- Ag2Al2GeS6 (space group C2/m): HSE06 calculated VBM–CBM gap 2.12 eV
- FrAg3F6 (space group P1): r2SCAN average volume per atom 17.4 Å³ per atom
- Ba11Sb10 (space group Immm): r2SCAN+rVV10 nearest-neighbour Sb–Sb distance 2.77 Å, first-neighbor distance r(Ba–Sb) 3.29 Å
- ScUS4 (space group C2/m): HSE06 calculated VBM–CBM gap 1.92 eV
- Pd2RuTe2 (space group Ibam): r2SCAN abs(C_Q) for Ru 42.2 MHz, highest ν_NQR(Ru) 11.7 MHz, main component V_zz of the EFG tensor at Te -11.0 ×10²¹ V/m², EFG asymmetry parameter η at the Te site 0.41
- Y2AgAl8 (space group P4/mmm): r2SCAN ⟨ε_2^inter⟩ (800–2500 nm) 31
- Ba2Co(PO4)2 (space group P21/c): r2SCAN+U net spin moment 0.00 μB per atom
- Sr4Bi11 (space group P-1): r2SCAN+rVV10 ρλ product along the least favorable axis 52.8 ×10⁻¹⁶ Ω m²
- FeCu2Al3 (space group Cmmm): r2SCAN net spin moment 0.00 μB per atom
- Ba2RhAuZn6 (space group Fm-3m): r2SCAN average atomic basin volume of barium from Bader analysis 28.7 Å³, average atomic basin volume of rhodium from Bader analysis 23.0 Å³, average atomic basin volume of gold from Bader analysis 27.6 Å³, average atomic basin volume of zinc from Bader analysis 21.4 Å³
- BaAu2ZnGa (space group I-4m2): r2SCAN absorption cross section per unit volume of a small sphere in water from 400 to 700 nm 20 μm²/μm³, absorption cross section per unit volume of a small sphere in water from 700 to 1350 nm 5.0 μm²/μm³
- Ti3Al5 (space group I4/mmm): r2SCAN bare intraband plasma frequency ħω_p 3.78 eV, minimum unscreened plasma energy over polarizations 2.97 eV, energy of the lowest-lying plasmon 16.92 eV, negative of the ratio of the real to the imaginary part of the permittivity at 633 nm 0.05, solar-weighted absorptance of an optically thick sample 43 %, daylight transmission at 10 nm thickness 21 %
- GdAu2Si2 (space group I4/mmm): r2SCAN Im ε_inter at ħω = 0.5 eV 14, Im ε_inter at ħω = 0.75 eV 30, Im ε_inter at ħω = 1 eV 30, Im ε_inter at ħω = 1.25 eV 25, Im ε_inter at ħω = 1.5 eV 20, Im ε_inter at ħω = 2 eV 19
- C24H16N2 (space group Cm): r2SCAN+rVV10 shear modulus 5.5 GPa, E-modulus 14.6 GPa, ν 0.32, density ρ 1.42 g/cm3, bulk modulus of elasticity 12.6 GPa, A^U 2.1
- NaYSn2Cl8 (space group P2/m): r2SCAN+SOC spin-orbit-induced spin splitting in the valence band 0.00 meV, VB spin-splitting coefficient α 0.00 eV Å, conduction band spin-splitting energy 0.00 meV, SOC-induced spin-splitting parameter α (conduction band) 0.00 eV Å
- Cs2NiU3O12 (space group R-3m): r2SCAN+U average volume per atom 17.1 Å³ per atom